Computed values

With HSE06 ΔSCF on r2SCAN+rVV10 geometries, we obtain for a Cl atom (bonded to Zr; one of 2 alike) of intact adsorbed ZrCl4 on clean Si(100)-p(2×2) surface with asymmetric dimers (coverage 0.85 per nm²) (remark: its lab check passed, but had no case like this; partly dissociated, with a bond stretched by over 18%; at best metastable, as a reacted form is lower) a core-level Cl 2p3/2 binding energy (from the vacuum level of the adsorbate-free surface, calibrated to one measured line) of 203.10 eV.
Calculations on a Cl atom (bonded to Ga; accepting an H bond from N; one of 3 alike) of intact adsorbed GaCl3 on NH2/NH-terminated β-Si3N4(0001) with 6.0 NH2 nm⁻² and 6.0 NH nm⁻² (coverage 0.67 per nm²) with r2SCAN ΔSCF on r2SCAN+rVV10 geometries (remark: its lab check passed, but had no case like this) yield a core-level Cl 2p3/2 binding energy (from the vacuum level of the adsorbate-free surface, calibrated to one measured line) of 203.07 eV.
With r2SCAN ΔSCF on r2SCAN+rVV10 geometries, we obtain for a Cl atom (in Cl3Hf; bonded to Hf; accepting an H bond from O; one of 3 alike) of the adsorbed product of the step O-H* + HfCl4 → O-HfCl3* + HCl on hydroxylated MgO(111), with 13.1 bridging OH per nm² (coverage 1.09 per nm²) (remark: its lab check passed, but had no case like this; the product may have lower forms) a core-level Cl 2p3/2 binding energy (from the vacuum level of the adsorbate-free surface, calibrated to one measured line) of 201.33 eV.
Calculations on a Cl atom (in BCl2; bonded to B, and to Ru of the surface; one of 2 alike) of reacted BCl3 (split into BCl2 (on Ru) and Cl (on Al and Ru)) on bare RuAl(110) (coverage 1.00 per nm²) with r2SCAN ΔSCF on r2SCAN+rVV10 geometries (remark: its lab check passed, but had no case like this; other products may be lower) yield a core-level Cl 2p3/2 binding energy (from the Fermi level, calibrated to one measured line) of 199.21 eV.